elemental ruthenium (space group #194), [-12-10] step on the (10-10) surface, vicinal surface: (20-21), unreconstructed, step height: one layer, terrace width: 8.5 Å, terrace termination: short d12, edge termination: 2nd lowest PBEsol energy, min. CN: 6 (Ru)
functional: r2SCAN+rVV10 on rescaled PBEsol geometries
remark: such dipoles came out smaller than the few measured ones
step dipole moment per period (positive if it lowers the work function): 0.303 D

molybdenum (space group #229), [01-1]-oriented step edge, as found on vicinal surfaces inclined toward (111), on the (211) face, unreconstructed, monatomic step, from vicinal (533), terrace width 14.4 Å
functional: r2SCAN+rVV10 on rescaled PBEsol geometries
remark: rough, as it depends on the slab's thickness; such dipoles came out smaller than the few measured ones
step dipole moment per period (positive if it lowers the work function): 0.114 D